Computed values

Task: estimate the GGA-PBEsol result for In2Au4BiSb in Amm2 (+1.6% uniaxial strain along [010]) (remark: doubtful).
Answer: energy relative to the unstrained cell 0.815 meV/atom